Simulation summary

We ran HSE06-D3(BJ)//r2SCAN+rVV10 on the reaction [C2H3O2]* + Hf(NO3)4 → NO3* + [C2H3O2]Hf(NO3)3* at a full inhibitor layer of acetic acid (bound by AcOH + OH* → C2H3O2* + H2O; 6.7 per nm²), less one molecule per cell, on amorphous HfO2 film surface with an areal OH density of 6.7/nm² (surface cell area 1.19 nm²) (remark: not checked against measurements; from a constrained structure, not a true saddle; one patch of a glass that a learned potential made) and found that its transition-state energy relative to the separated reactants is 0.35 eV and its surface reaction barrier starting from the adsorbed state is 1.87 eV.
When bis(acetylacetonato)dicarbonylruthenium adsorbed on a full inhibitor layer of butanethiol (bound by BuSH → C4H9S* + ½ H2; 6.1 per nm²), less one molecule per cell, on bare copper(111) (surface cell area 1.48 nm²) is calculated with r2SCAN+rVV10 (remark: not checked against measurements), the energy of molecular adsorption, with negative values meaning bound is -0.91 eV.
We ran r2SCAN+rVV10 on the reaction Hf(NMe2)4 → C8H23HfN4* + H* (by C-H scission; Hf(NMe2)4 = tetrakis(dimethylamido)hafnium) at a full inhibitor layer of 1,3-diisopropylimidazol-2-ylidene (bound by IiPr → C9H15N2* + ½ H2; 1.9 per nm²) on bare ruthenium(0001) (surface cell area 1.57 nm²) (remark: not checked against measurements; a product has no bond to the surface, and might desorb) and found that its ΔE, separated reactants → adsorbed products is -0.13 eV.
We ran transition-state theory on optB88-vdW//r2SCAN+rVV10 on the reaction Mo(cht)(CO)3 → Mo(cht)(CO)2* + CO* (Mo(cht)(CO)3 = tricarbonyl(cycloheptatriene)molybdenum) at a full inhibitor layer of pyridine (bound by pyridine → C5H4N* + ½ H2; 4.5 per nm²) on bare (100) face of TiN (1.78 nm² slab cell, gas phase at 10 Pa) (remark: not checked against measurements; from a constrained structure, not a true saddle; its electronic state is in doubt; with estimated vibrations) and found that its log10 of the first-order rate constant for reaction of the adsorbed species, in s⁻¹, at 250 °C is -53.7.
We ran transition-state theory on optB88-vdW//r2SCAN+rVV10 on HfCl4 adsorbed on a full inhibitor layer of (tert-butyl)(dimethylamino)dimethylsilane (bound by SiMe2(tBu)(NMe2) + H* → SiC6H15* + C2H7N; 2.1 per nm²) on amorphous SiO2 with 4.1 OH per nm² (1.45 nm² cell, gas at 10 Pa) (remark: not checked against measurements; one patch of a glass that a learned potential made; the slab has a lower form; with estimated vibrations) and found that its log10(equilibrium coverage) of the molecularly adsorbed species at 250 °C, as a fraction of sites and with reactions neglected is -5.2.